SrCaMn2O6 (P312), double counting: following, kelvin: 600 / PBEsol+DMFT at 600 K, paramagnetic / DMFT gap in the paramagnetic phase: 2.0 eV / maximum single-axis long-lived local moment of the paramagnetic phase from DMFT: 2.9 Bohr magnetons / maximum instantaneous local moment along a single axis (DMFT): 3.13 Bohr magnetons
Fe6ZnGa (Fm-3m), double counting: fixed, kelvin: 600 / PBEsol+DMFT at 600 K with a fixed double counting, paramagnetic / DMFT gap in the paramagnetic phase: 0.0 eV / maximum single-axis long-lived local moment of the paramagnetic phase from DMFT: 1.8 Bohr magnetons / maximum instantaneous local moment along a single axis (DMFT): 2.33 Bohr magnetons
Sc2FeSi2 (C2/m), double counting: fixed, kelvin: 600 / PBEsol+DMFT at 600 K with a fixed double counting, paramagnetic / DMFT gap in the paramagnetic phase: 0.0 eV / m*/m_band (DMFT): 1.2 / γ per formula unit (DMFT): 10.9 mJ/(mol K²) / maximum single-axis long-lived local moment of the paramagnetic phase from DMFT: 0.4 Bohr magnetons / maximum instantaneous local moment along a single axis (DMFT): 1.79 Bohr magnetons
KCoO2 (P4/nmm), double counting: following, kelvin: 600 / PBEsol+DMFT at 600 K, paramagnetic / DMFT gap in the paramagnetic phase: 2.5 eV / maximum single-axis long-lived local moment of the paramagnetic phase from DMFT: 3.6 Bohr magnetons / maximum instantaneous local moment along a single axis (DMFT): 3.68 Bohr magnetons
Ni9H (P-3m1), u: 3.0, double counting: fixed, kelvin: 600 / PBEsol+DMFT at 600 K with U = 3 eV and a fixed double counting, paramagnetic / DMFT gap in the paramagnetic phase: 0.0 eV / m*/m_band (DMFT): 1.3 / γ per formula unit (DMFT): 97.1 mJ/(mol K²) / maximum single-axis long-lived local moment of the paramagnetic phase from DMFT: 0.3 Bohr magnetons / maximum instantaneous local moment along a single axis (DMFT): 1.07 Bohr magnetons
RbCu3PdO6 (P-3m1), double counting: following, kelvin: 600 / PBEsol+DMFT at 600 K, paramagnetic / DMFT gap in the paramagnetic phase: 0.0 eV / m*/m_band (DMFT): 2.6 / γ per formula unit (DMFT): 49.3 mJ/(mol K²) / maximum single-axis long-lived local moment of the paramagnetic phase from DMFT: 0.5 Bohr magnetons / maximum instantaneous local moment along a single axis (DMFT): 0.90 Bohr magnetons
Ni3Cu (Pm-3m), double counting: fixed, kelvin: 600 / PBEsol+DMFT at 600 K with a fixed double counting, paramagnetic / DMFT gap in the paramagnetic phase: 0.0 eV / m*/m_band (DMFT): 1.9 / γ per formula unit (DMFT): 35.0 mJ/(mol K²) / maximum single-axis long-lived local moment of the paramagnetic phase from DMFT: 0.3 Bohr magnetons / maximum instantaneous local moment along a single axis (DMFT): 1.02 Bohr magnetons
NaMoO3 (R-3), double counting: following, kelvin: 600 / PBEsol+DMFT at 600 K, paramagnetic / DMFT gap in the paramagnetic phase: 0.0 eV / maximum single-axis long-lived local moment of the paramagnetic phase from DMFT: 0.6 Bohr magnetons / maximum instantaneous local moment along a single axis (DMFT): 1.66 Bohr magnetons
Ba2BiFeO6 (Fm-3m), double counting: following, kelvin: 600 / PBEsol+DMFT at 600 K, paramagnetic / DMFT gap in the paramagnetic phase: 0.4 eV / maximum single-axis long-lived local moment of the paramagnetic phase from DMFT: 4.6 Bohr magnetons / maximum instantaneous local moment along a single axis (DMFT): 4.61 Bohr magnetons
GdMnC2 (Amm2), double counting: fixed, kelvin: 600 / PBEsol+DMFT at 600 K with a fixed double counting, paramagnetic / DMFT gap in the paramagnetic phase: 0.0 eV / long-lived local magnetic moment (DMFT): 1.9 Bohr magnetons / DMFT local moment μ_loc (instantaneous): 2.58 Bohr magnetons
MnPt2Zn (P4/mmm), double counting: fixed, kelvin: 600 / PBEsol+DMFT at 600 K with a fixed double counting, paramagnetic / DMFT gap in the paramagnetic phase: 0.0 eV / maximum single-axis long-lived local moment of the paramagnetic phase from DMFT: 3.9 Bohr magnetons / maximum instantaneous local moment along a single axis (DMFT): 4.04 Bohr magnetons
Mg3Co5B2 (Pbam), double counting: fixed, kelvin: 600 / PBEsol+DMFT at 600 K with a fixed double counting, paramagnetic / DMFT gap in the paramagnetic phase: 0.0 eV / m*/m_band (DMFT): 1.7 / γ per formula unit (DMFT): 49.8 mJ/(mol K²) / maximum single-axis long-lived local moment of the paramagnetic phase from DMFT: 0.4 Bohr magnetons / maximum instantaneous local moment along a single axis (DMFT): 1.42 Bohr magnetons